the gas-phase dissociative ionization e⁻ + AlH(SH) → AlH + SH⁺ + 2 e⁻ was studied in PBE0-D3(BJ)//ωB97X-D3(BJ) (remark: not checked against measurements), where its thermochemical reaction threshold ΔE(0 K) equals 13.13 eV.